Calculated properties

1. triiron silicide (Fe3Si) [Fm-3m]: r2SCAN average linear thermal expansion coefficient at 300 K 16.8 ppm/K, linear thermal expansivity α averaged over the range 300–1000 K 18.1 ppm/K, fully quasi-harmonic thermal expansion coefficient at 300 K 19.1 ppm/K, electronic contribution to the CTE 0.2 ppm/K, Gruneisen constant at 300 K 2.53, thermal pressure coefficient at 300 K 8.6 MPa/K [observed: linear thermal expansion coefficient 14.4 10⁻⁶/K (298 K)]